| Crystal | Symmetry | Theory | Result |
|---|---|---|---|
| Ir5Mo4Zn | P4/mmm, No. 123 | r²SCAN | ε2 at 0.5 eV excluding the intraband (Drude) term 50; ε2 at 0.75 eV excluding the intraband (Drude) term 37; ε2 at 1 eV excluding the intraband (Drude) term 40; ε2 at 1.25 eV excluding the intraband (Drude) term 38; ε2 at 1.5 eV excluding the intraband (Drude) term 37; ε2 at 2 eV excluding the intraband (Drude) term 36 |
| Tl3SbO7 | Cmcm | r²SCAN | ε2 at 3 eV excluding the intraband (Drude) term 2.6; ε2 at 5 eV excluding the intraband (Drude) term 3.2 |
| RbAl2Br8 | C2/m | r²SCAN+rVV10 | ε2 at 0.5 eV excluding the intraband (Drude) term 1.2; ε2 at 0.75 eV excluding the intraband (Drude) term 0.58; ε2 at 1 eV excluding the intraband (Drude) term 0.40; ε2 at 1.25 eV excluding the intraband (Drude) term 0.34; ε2 at 1.5 eV excluding the intraband (Drude) term 0.21; ε2 at 2 eV excluding the intraband (Drude) term 0.03 |
| Pt2SnTe3 | P-3m1, No. 164 | r²SCAN+rVV10 | ε2 at 0.5 eV excluding the intraband (Drude) term 67; ε2 at 0.75 eV excluding the intraband (Drude) term 56; ε2 at 1 eV excluding the intraband (Drude) term 45; ε2 at 1.25 eV excluding the intraband (Drude) term 29; ε2 at 1.5 eV excluding the intraband (Drude) term 25; ε2 at 2 eV excluding the intraband (Drude) term 22 |